Calculated properties

| Crystal | Space group | Method | Volume [Å³ per atom] |
|---|---|---|---|
| cesium sodium mercury oxide CsNaHgO2 | I4mm, no. 107 | AM05 | 23.5 |